When orthorhombic PdBi3 (Cmce) (nonmagnetic calculation) is calculated with r2SCAN, the density is 11.24 g/cm³, the cohesive energy is 2.81 eV/atom and the states at Fermi level is 0.491 per eV per atom.
When rhombohedral Ca4BiO6 (R3) is calculated with a fit to the RPA's screening (on r2SCAN's bands), the inverse range of the screening is 1.36 Å⁻¹.
When monoclinic Y11AlW12O48 (Cm) is calculated with r2SCAN+U, the density is 7.09 g/cm³ and the energy above competing phases is 86 meV/atom.
When tetragonal CsPt4Ge4 (I4/m) is calculated with RPBE (remark: on (100)), the potential of zero charge in RPBE is -1.16 V and the double layer's capacitance in RPBE is 12.5 μF/cm².
When tetragonal LaAgOSe (P4/nmm) is calculated with r2SCAN, the shear modulus is 36 GPa and the Young's modulus is 93 GPa.
We ran r2SCAN+rVV10 on SnSbO4 (Cmmm) and found that its shear modulus is 79 GPa and its Young's modulus is 208 GPa.
When crichtonite-type BaMn3Ti18O38 is calculated with r2SCAN+U (remark: the magnetic order is undecided), the largest atomic moment is 4.29 μB, the magnetisation is 0.19 T and the lead of parallel spins over the best other order is -4 meV per magnetic atom.
We ran r2SCAN on the (0 0 1) facet of monoclinic NiCu4Zn (C2) (remark: on (001), with the saddle 0.31 eV below the gas) and found that its barrier to splitting gaseous H2 in r2SCAN is 0 eV.
We ran r2SCAN on tetragonal CsNaCa2Re2O10 (P4/nmm) and found that its energy above competing phases is 13 meV/atom.
When the (01-13) facet of trigonal Li7MgBi (P3m1) is calculated with r2SCAN+rVV10, the surface energy is 0.67 J/m².
We ran r2SCAN, with faces that a learned potential relaxed and DFT didn't on Ta8SbSe (P4) and found that its formation energy of a 5 nm particle, from slabs that a learned potential relaxed and DFT didn't is 0.072 eV per atom.
When ScTaO4 (I41md) is calculated with r2SCAN, the net magnetic moment is 0.00 μB per atom.